When the (100) surface of CaPdPtGe2 (space group I-4m2) (8.6 Å film) is calculated with DFT (PBEsol), the γ$_{surf}$ is 1.04 J/m2.
We ran DFT (r2SCAN) on the (001) Ba$_{4}$InO surface (space group I4$_{1}$/a) (d$_{slab}$ = 9.0 Å) and found that its γ$_{surf}$ is 0.35 J/m2.
We ran DFT-LDA on the (010) Cd$_{5}$STe$_{4}$ surface (space group Cm) (d$_{slab}$ = 4.5 Å) (remark: doubtful: it includes the strain energy of another functional's geometry) and found that its γ$_{surf}$ is 0.38 J/m2.
When the (11-20) surface of Na6AsBi (space group P-6m2) (10.5 Å film) is calculated with PET-MAD-S 1.6 (machine-learned potential), the γ$_{surf}$ is 0.37 J/m2.
We ran DFT (PBEsol) on the (11-20) surface of MnPbTeO6 (space group P312) (7.7 Å film) (remark: not the ground state) and found that its γ$_{surf}$ is 1.07 J/m2.
We ran DFT (PBEsol) on the (010) Ga$_{3}$AlN$_{4}$ surface (space group Cm) (d$_{slab}$ = 7.9 Å) and found that its γ$_{surf}$ is 2.02 J/m2.
When the (010) surface of LiMnF4 (space group P21/c) (11.6 Å film) is calculated with MACE-MPA-0 (machine-learned potential), the γ$_{surf}$ is 0.39 J/m2.
We ran EAM (force field) on the (100) Pt$_{6}$Ni$_{5}$Al surface (space group C2/m) (d$_{slab}$ = 12.9 Å) and found that its γ$_{surf}$ is 2.40 J/m2.
We ran HISS+SOC on the (10$\bar{1}$0) ScRuSi surface (space group P$\bar{6}$2m) (d$_{slab}$ = 11.9 Å) (remark: doubtful: it includes the strain energy of another functional's geometry) and found that its γ$_{surf}$ is 2.54 J/m2.
When the (11$\bar{2}$0) Co$_{3}$PdNi$_{2}$ surface (space group P$\bar{6}$m2) (d$_{slab}$ = 5.1 Å) is calculated with EAM (force field), the γ$_{surf}$ is 1.99 J/m2.
We ran WC on the (001) TaSi surface (space group P2$_{1}$3) (d$_{slab}$ = 10.0 Å) (remark: doubtful: it includes the strain energy of another functional's geometry) and found that its γ$_{surf}$ is 2.41 J/m2.
We ran DFT-LDA on the (001) alpha-NaSbS$_{2}$ surface (d$_{slab}$ = 8.5 Å) (remark: doubtful: it includes the strain energy of another functional's geometry) and found that its γ$_{surf}$ is 0.32 J/m2.
When the (110) surface of In2SbSe (space group P4/mmm) (5.9 Å film) is calculated with r²SCAN+D4+SOC (remark: doubtful: it includes the strain energy of another functional's geometry), the γ$_{surf}$ is 0.33 J/m2.
We ran DFT (PBEsol) on the (100) β-TiCu$_{3}$ surface (d$_{slab}$ = 4.3 Å) and found that its γ$_{surf}$ is 1.85 J/m2.
When the (10$\bar{1}$1) Ca$_{4}$S$_{3}$ surface (space group R$\bar{3}$m) (d$_{slab}$ = 10.2 Å) is calculated with hybrid DFT (HSE06) (remark: doubtful: it includes the strain energy of another functional's geometry), the γ$_{surf}$ is 1.02 J/m2.
When the (100) surface of IrCo7Ni2 (space group C2/m) (12.5 Å film) is calculated with hybrid DFT (HSE06) (remark: doubtful: it includes the strain energy of another functional's geometry), the γ$_{surf}$ is 2.12 J/m2.
When the (010) AlCu surface (space group P2$_{1}$/m) (d$_{slab}$ = 11.9 Å) is calculated with HSE12 (remark: doubtful: it includes the strain energy of another functional's geometry), the γ$_{surf}$ is 1.33 J/m2.
We ran r²SCAN+D3(BJ) on the (11-20) surface of Ti4SbN2S (space group P-6m2) (7.9 Å film) and found that its γ$_{surf}$ is 2.00 J/m2.
When the (100) surface of BaCa (space group P4/nmm) (11.7 Å film) is calculated with DFT (r2SCAN), the γ$_{surf}$ is 0.42 J/m2.
We ran rSCAN on the (100) HfGeO$_{4}$ surface (space group P$\bar{4}$2$_{1}$m) (d$_{slab}$ = 6.9 Å) (remark: doubtful: it includes the strain energy of another functional's geometry) and found that its γ$_{surf}$ is 1.35 J/m2.
We ran DFT (r2SCAN) on the (010) LiSnBr$_{3}$ surface (space group P2$_{1}$/m) (d$_{slab}$ = 8.6 Å) and found that its γ$_{surf}$ is 0.10 J/m2.
We ran DFT (r2SCAN) on the (110) TaNb$_{10}$ surface (space group C2/m) (d$_{slab}$ = 9.6 Å) and found that its γ$_{surf}$ is 2.54 J/m2.
We ran DFT (r2SCAN) on the (101) Sc$_{5}$Co$_{4}$Ga surface (space group P4/mmm) (d$_{slab}$ = 9.2 Å) (remark: doubtful: it includes the strain energy of another functional's geometry) and found that its γ$_{surf}$ is 2.02 J/m2.
When the (001) surface of EuSnF7 (space group P21) (8.1 Å film) is calculated with hybrid DFT (HSE06) (remark: doubtful: it includes the strain energy of another functional's geometry), the γ$_{surf}$ is 0.53 J/m2.
We ran BEEF-vdW on the (110) inverse Heusler Fe$_{2}$CoSi surface (space group F$\bar{4}$3m) (d$_{slab}$ = 5.9 Å) (remark: doubtful: it includes the strain energy of another functional's geometry) and found that its γ$_{surf}$ is 2.32 J/m2.
We ran rigid-ion Morse (force field) on the (10$\bar{1}$1) ilmenite-type ZnGeO$_{3}$ surface (space group R$\bar{3}$) (d$_{slab}$ = 16.5 Å) and found that its γ$_{surf}$ is 1.86 J/m2.
We ran DFT (PBEsol) on the (110) Cs$_{2}$AgGaCl$_{6}$ surface (space group Fm$\bar{3}$m) (d$_{slab}$ = 7.2 Å) and found that its γ$_{surf}$ is 0.18 J/m2.
When the (110) MoGeSi surface (space group P4/mmm) (d$_{slab}$ = 6.9 Å) is calculated with DFT-LDA (remark: doubtful: it includes the strain energy of another functional's geometry), the γ$_{surf}$ is 2.31 J/m2.
When the (110) Au$_{2}$Al surface (space group Fm$\bar{3}$m) (d$_{slab}$ = 4.2 Å) is calculated with HSE03 (remark: doubtful: it includes the strain energy of another functional's geometry), the γ$_{surf}$ is 0.80 J/m2.
When the (10$\bar{1}$0) IrNi surface (space group R$\bar{3}$m) (d$_{slab}$ = 3.8 Å) is calculated with vdW-DF (remark: doubtful: it includes the strain energy of another functional's geometry), the γ$_{surf}$ is 2.66 J/m2.
When the (10$\bar{1}$0) Mg$_{3}$Y$_{3}$Ir$_{2}$Au surface (space group P$\bar{6}$2m) (d$_{slab}$ = 12.7 Å) is calculated with optB88-vdW (remark: doubtful: it includes the strain energy of another functional's geometry), the γ$_{surf}$ is 1.28 J/m2.
We ran DFT (PBEsol) on the (001) Y$_{2}$ZrSb$_{3}$ surface (space group I4/mmm) (d$_{slab}$ = 9.0 Å) and found that its γ$_{surf}$ is 0.64 J/m2.